DFT results

| Crystal | Space group | Case | Theory | Remark | Result |
|---|---|---|---|---|---|
| wurtzite AlN | - | N monovacancy adjacent to Si substituting for Al, spin-polarized, total moment 0 μB at charge state +2 and 1 μB at charge state +1 | r²SCAN | the pair isn't bound at some charges; such values missed their lab check | emission width at 0 K (electron capture at charge +2) 0.52 eV; emission width at 0 K (hole capture at charge +1) 0.51 eV |
| Si2N2O | Cmc21 | Ni on Si's site, net spin 5 μB at charge +1 and 4 μB at charge 0 | DD-r²SCAN | the spin is unsure; such values missed their lab check | emission width at 0 K (electron capture at charge +1) 0.64 eV |
| cubic diamond (C) | - | Be-vacancy complex, spin-polarized, total moment 1 μB at charge state +1 and 0 μB at charge state 0 | DD-r²SCAN | such values missed their lab check | emission width at 0 K (electron capture at charge +1) 0.26 eV |
| ordered Hf0.5Zr0.5O2 | Pc, No. 7 | Y substituting for Zr, spin-polarized, total moment 2 μB at charge state +1 and 1 μB at charge state 0 | HISS | the same atoms are lower as another defect; such values missed their lab check | emission width at 0 K (electron capture at charge +1) 0.56 eV |
| diamond cubic Si | Fd-3m | Au on Si's site next to Ge on Si's site, net spin 3 μB at charge 0 and 2 μB at charge -1, in a metastable form at charge -1 | HSE | the spin is unsure; the pair isn't bound at some charges; such values missed their lab check | emission width at 0 K (electron capture at charge 0) 0.10 eV; emission width at 0 K (hole capture at charge -1) 0.11 eV |
| zinc-blende GaAs | F-43m | Os on Ga's site, net spin 1 μB at charge 0 and 2 μB at charge -1 | HSE | the spin is unsure; such values missed their lab check | emission width at 0 K (hole capture at charge -1) 0.12 eV |
| monoclinic HfO2 | - | oxygen divacancy, at O sites with 4 Hf neighbors (average 2.20 Å) and 3 Hf neighbors (average 2.08 Å), spin moment 0 μB in the +2 charge state and 1 μB in the +1 charge state, with the +2 charge state in a metastable structure | HSE | the pair isn't bound at some charges; the host also self-traps holes; such values missed their lab check | emission width at 0 K (hole capture at charge +1) 0.45 eV |
| B4 ZnO | - | O monovacancy adjacent to Ag substituting for Zn, spin-polarized, total moment 1 μB at charge state +2 and 0 μB at charge state +1 | DD-r²SCAN | such values missed their lab check | emission width at 0 K (electron capture at charge +2) 0.34 eV |
| monoclinic Ga2O3 | - | Pb substituting for Ga, 6-fold O-coordinated Ga site, mean distance 2.00 Å, total magnetic moment 1 μB for q = 0 and 0 μB for q = -1 | r²SCAN | one charge is never the lowest (negative U); the host also self-traps holes; such values missed their lab check | emission width at 0 K (hole capture at charge -1) 0.50 eV |
| 4H-SiC | P63mc | Al on Si's site next to Si on C's site, on the quasi-cubic site of C and the quasi-cubic site of Si, net spin 1 μB at charge 0 and 0 μB at charge -1 | HISS | the pair isn't bound at some charges; such values missed their lab check | emission width at 0 K (electron capture at charge 0) 0.43 eV; emission width at 0 K (hole capture at charge -1) 0.41 eV |
| hexagonal La2O3 | - | Cr substituting for La, spin-polarized, total moment 2 μB at charge state +1 and 3 μB at charge state 0 | HSE | the host also self-traps holes; such values missed their lab check | emission width at 0 K (hole capture at charge 0) 0.58 eV |
| zinc-blende GaP | F-43m | Ag on Ga's site, net spin 2 μB at charge 0 and 1 μB at charge -1 | HSE | the spin is unsure; such values missed their lab check | emission width at 0 K (electron capture at charge 0) 0.13 eV; emission width at 0 K (hole capture at charge -1) 0.12 eV |
| cubic Y2O3 | Ia-3, No. 206 | Sb substituting for Y, 6-fold O-coordinated Y site, mean distance 2.28 Å, total magnetic moment 1 μB for q = -3 and 0 μB for q = -4 | DD-r²SCAN | it has rearranged away from the named sites; one charge is never the lowest (negative U); the same atoms are lower as another defect; the host also self-traps holes; such values missed their lab check | emission width at 0 K (hole capture at charge -4) 0.47 eV |
| tetragonal SrTiO3 | I4/mcm | Hg on Ti's site, net spin 1 μB at charge -1 and 0 μB at charge -2 | HISS | one charge is never the lowest (negative U); depends on the cell's size; may include a distortion of the host itself; such values missed their lab check | emission width at 0 K (electron capture at charge -1) 0.53 eV |
| sapphire (Al2O3) | - | interstitial H atom adjacent to Si substituting for Al, total magnetic moment 1 μB for q = +1 and 0 μB for q = 0, metastable configuration at q = 0 | HSE | one charge is never the lowest (negative U); such values missed their lab check | emission width at 0 K (electron capture at charge +1) 0.84 eV; emission width at 0 K (hole capture at charge 0) 0.88 eV |
| zircon-type ZrSiO4 | - | La substituting for Zr, spin-polarized, total moment 1 μB at charge state 0 and 0 μB at charge state -1 | DD-r²SCAN | such values missed their lab check | emission width at 0 K (electron capture at charge 0) 0.68 eV |
| 2H-WSe2 | - | Re substituting for W, spin-polarized, total moment 1 μB at charge state 0 and 0 μB at charge state -1 | DD-r²SCAN | such values missed their lab check | emission width at 0 K (hole capture at charge -1) 0.13 eV |
| beta-Si3N4 | P63/m | Mg on Si's site next to Si on N's site, on the N site with 3 Si neighbours at a mean 1.74 Å, net spin 0 μB at charge -1 and 1 μB at charge -2, in a metastable form at charge -1 | DD-r²SCAN | such values missed their lab check | emission width at 0 K (electron capture at charge -1) 0.62 eV; emission width at 0 K (hole capture at charge -2) 0.47 eV |
| rutile TiO2 | - | Mn substituting for Ti, spin-polarized, total moment 3 μB at charge state 0 and 4 μB at charge state -1 | DD-r²SCAN | depends on the cell's size; such values missed their lab check | emission width at 0 K (electron capture at charge 0) 0.48 eV |
| periclase (MgO) | - | Cr substituting for Mg, spin-polarized, total moment 3 μB at charge state +1 and 4 μB at charge state 0 | r²SCAN | such values missed their lab check | emission width at 0 K (hole capture at charge 0) 0.74 eV |
| monoclinic ZrO2 | P21/c, No. 14 | Bi substituting for Zr, spin-polarized, total moment 1 μB at charge state 0 and 0 μB at charge state -1 | DD-r²SCAN | one charge is never the lowest (negative U); such values missed their lab check | emission width at 0 K (electron capture at charge 0) 0.60 eV |
| zinc blende InP | - | Ag substituting for In, spin-polarized, total moment 2 μB at charge state 0 and 1 μB at charge state -1 | HISS | such values missed their lab check | emission width at 0 K (electron capture at charge 0) 0.13 eV; emission width at 0 K (hole capture at charge -1) 0.12 eV |
| fluorite CaF2 | - | Y substituting for Ca, total magnetic moment 1 μB for q = 0 and 0 μB for q = -1, metastable configuration at q = 0 | HSE | one charge is never the lowest (negative U); such values missed their lab check | emission width at 0 K (hole capture at charge -1) 0.58 eV |
| HfSiO4 | I41/amd | Sb on Hf's site, net spin 0 μB at charge -3 and 1 μB at charge -4 | HSE | one charge is never the lowest (negative U); such values missed their lab check | emission width at 0 K (hole capture at charge -4) 0.57 eV |
| zinc blende Si0.5Ge0.5 | F-43m, No. 216 | Si monovacancy adjacent to Sb substituting for Si, ordered compound, not a random alloy, M_tot(q = +1) = 0 μB, M_tot(q = 0) = 1 μB | HSE | the same atoms are lower as another defect; the spin is unsure; such values missed their lab check | emission width at 0 K (electron capture at charge +1) 0.10 eV; emission width at 0 K (hole capture at charge 0) 0.08 eV |
| hexagonal GaN | - | Sc substituting for Ga adjacent to Li substituting for Ga, spin-polarized, total moment 2 μB at charge state 0 and 1 μB at charge state -1 | HISS | the spin is unsure; such values missed their lab check | emission width at 0 K (electron capture at charge 0) 0.48 eV |
| rhombohedral LaAlO3 | R-3c | Co on Al's site, net spin 0 μB at charge 0 and 1 μB at charge -1, in a metastable form at charge -1 | HISS | a lower electronic state was found; such values missed their lab check | emission width at 0 K (electron capture at charge 0) 0.72 eV; emission width at 0 K (hole capture at charge -1) 0.67 eV |
| BN | F-43m | vacancy of N, net spin 1 μB at charge +2 and 0 μB at charge +1 | DD-r²SCAN | such values missed their lab check | emission width at 0 K (electron capture at charge +2) 0.72 eV |